Crystal; Case; Functional; Remark; Average Bader charge per Tm atom [e]; Average Bader charge per Hf atom [e]; Average Bader charge per O atom [e]
tetragonal (P42/nmc) HfO2 with Tm on 12.5% of the cation sites and compensating vacancies on 3.12% of the O sites; stress-free, one quasi-random Hf28Tm4O62 cell; r²SCAN+rVV10; "the tetragonal cell is distorted, and is tetragonal only on average; the atoms moved further after the cell was relaxed, which leaves some stress; nearer to cubic than to tetragonal"; 2.23; 2.73; -1.38